Crystal  Space group  Case  Theory  Remark  Result
Ge4 Ni1 Pd5  Pm  +1.5% axial strain in the [100] direction  DFT (PBEsol)  -  average DOS within approximately ±0.2 eV of the Fermi level 0.220 states/eV per atom; E<sub>strain</sub> 0.776 meV atom⁻¹; stress along the uniaxial loading direction (positive for tension) 1.217 GPa
Ba2CuO2ClBr  I4mm  -  DFT (PBEsol)  -  average DOS within approximately ±0.2 eV of the Fermi level 0.133 states/eV per atom
Co2 Pt1 Si2 Ti1  P-4m2  using the Co<sub>2</sub>PtNiSi<sub>2</sub> cell parameters  DFT-LDA  -  average DOS within approximately ±0.2 eV of the Fermi level 0.909 states/eV per atom
Fe5 Si1  P-62m  +1% biaxial strain in (0001), no Poisson relaxation  OFR2  -  average DOS within approximately ±0.2 eV of the Fermi level 1.365 states/eV per atom; spin polarization near the Fermi level 17.14 %; maximum atom-resolved spin moment 1.563 μ_B
C2 Hf2 N1 W1  Imm2  -  MS-PBEl  -  average DOS within approximately ±0.2 eV of the Fermi level 0.303 states/eV per atom
Ru3NiSi4  R3  on the lattice of Fe3NiSi4  rMS-RPBEl  -  average DOS within approximately ±0.2 eV of the Fermi level 0.568 states/eV per atom
H2 O5 V2  C2/m  -  OFR2  -  average DOS within approximately ±0.2 eV of the Fermi level 0.231 states/eV per atom; spin polarization near the Fermi level 100 %; maximum atom-resolved spin moment 1.032 μ_B
In1 Li8  I4/mmm  using the Li<sub>8</sub>Ag cell parameters  AM05  doubtful: the k-mesh, or the interpolation on it, may be too coarse  average DOS within approximately ±0.2 eV of the Fermi level 0.389 states/eV per atom
Ni1 Si4 Ta2 V1  Pmm2  at p = 3 GPa  HSE06 hybrid DFT  -  average DOS within approximately ±0.2 eV of the Fermi level 0.258 states/eV per atom
Ga1 Ge1 Y1  P6<sub>3</sub>/mmc  -  r2SCAN+SOC  -  average DOS within approximately ±0.2 eV of the Fermi level 0.279 states/eV per atom
Pt2Sn3  P63/mmc  -  r2SCAN+rVV10  -  average DOS within approximately ±0.2 eV of the Fermi level 0.307 states/eV per atom
Cr1 Si6 V2  C222  +3% biaxial strain in (100), no Poisson relaxation  r2SCAN meta-GGA  -  average DOS within approximately ±0.2 eV of the Fermi level 0.594 states/eV per atom; average in-plane stress (tensile positive) 13.35 GPa
Au2 Gd1 Si2  P4/nmm  -  BEEF-vdW  -  average DOS within approximately ±0.2 eV of the Fermi level 0.564 states/eV per atom; spin polarization near the Fermi level -42.84 %; maximum atom-resolved spin moment 6.700 μ_B
S1 Se1 Te2 Ti2  R3m  -  DFT-LDA  -  average DOS within approximately ±0.2 eV of the Fermi level 0.616 states/eV per atom
Ba2 O1 Pb2 Sb2  I4/mmm  -  WC  -  average DOS within approximately ±0.2 eV of the Fermi level 0.180 states/eV per atom
Hf2 Rh1 V3  R-3m  -  DFT-LDA  -  average DOS within approximately ±0.2 eV of the Fermi level 0.729 states/eV per atom
Lu1 Tl3  Pm-3m  -  r2SCAN+rVV10  doubtful  average DOS within approximately ±0.2 eV of the Fermi level 0.435 states/eV per atom
Co7 Pd1  Imm2  -  r2SCAN meta-GGA  -  average DOS within approximately ±0.2 eV of the Fermi level 0.722 states/eV per atom; spin polarization near the Fermi level -65.98 %; maximum atom-resolved spin moment 1.962 μ_B
Fe1 Nb6 W1  Amm2  using the V<sub>6</sub>WFe cell parameters  DFT (PBEsol)  -  average DOS within approximately ±0.2 eV of the Fermi level 0.594 states/eV per atom
C1 La2 N1 Ni4 Sb2  C2/m  -  r2SCAN+SOC  -  average DOS within approximately ±0.2 eV of the Fermi level 0.674 states/eV per atom
Ge1 Zr1  Pnma  -  DFT (PBEsol)  -  average DOS within approximately ±0.2 eV of the Fermi level 0.236 states/eV per atom; shear modulus (VRH average) 79.73 GPa; polycrystalline Young's modulus (Hill) 200.5 GPa; Voigt-Reuss-Hill Poisson ratio ν<sub>VRH</sub> 0.257; isotropic aggregate V<sub>P</sub> 5.730 km s⁻¹; speed of sound (shear waves, polycrystal) 3.276 km s⁻¹
As4 B2 In3 N1  Imm2  -  DFT (PBEsol)  -  average DOS within approximately ±0.2 eV of the Fermi level 0.185 states/eV per atom
LaZnGa  P63/mmc  -  DFT (PBEsol)  -  average DOS within approximately ±0.2 eV of the Fermi level 0.762 states/eV per atom
Ba2Cu4Sn3Bi  P-4m2  -  DFT-LDA  -  average DOS within approximately ±0.2 eV of the Fermi level 0.459 states/eV per atom
C3 Nb1 Ti2 W1  Cm  (001) biaxial strain, ε = +2.4%  DFT (PBEsol)  doubtful: the average over energy may be far from the value at the Fermi level itself, and can even change the other way  average DOS within approximately ±0.2 eV of the Fermi level 0.404 states/eV per atom
Tl1 Y3  Pm-3m  +1.5% biaxial strain in (111), no Poisson relaxation  r2SCAN meta-GGA  -  average DOS within approximately ±0.2 eV of the Fermi level 1.557 states/eV per atom; mean magnitude of the group velocity on the Fermi surface 2.210 10⁵ m/s; E<sub>strain</sub> 4.823 meV atom⁻¹; average in-plane stress (tensile positive) 1.623 GPa
Al2 Co1 Cu1  I4/mmm  -  r2SCAN meta-GGA  -  average DOS within approximately ±0.2 eV of the Fermi level 0.474 states/eV per atom
Co1 Pt1 Si2 W2  R-3m  -  DFT-LDA  -  average DOS within approximately ±0.2 eV of the Fermi level 0.815 states/eV per atom
S1 Se3 Sn1 W1  Pm  -  optB88-vdW  -  average DOS within approximately ±0.2 eV of the Fermi level 0.253 states/eV per atom
Pt5Sn2  P4/mmm  -  WC  -  average DOS within approximately ±0.2 eV of the Fermi level 0.200 states/eV per atom
U2Ir2Ga  P4/mbm  -  DFT-LDA  -  average DOS within approximately ±0.2 eV of the Fermi level 1.996 states/eV per atom; spin polarization near the Fermi level 4.80 %; maximum atom-resolved spin moment 0.052 μ_B
Al1 Fe1 Sn1  I4mm  using the FeAlGe cell parameters  DFT (PBEsol)  -  average DOS within approximately ±0.2 eV of the Fermi level 0.473 states/eV per atom; mean magnitude of the group velocity on the Fermi surface 2.744 10⁵ m/s; spin polarization near the Fermi level -27.81 %; shear modulus (VRH average) 85.83 GPa; polycrystalline Young's modulus (Hill) 231.0 GPa; single-crystal elastic constant C11 274.6 GPa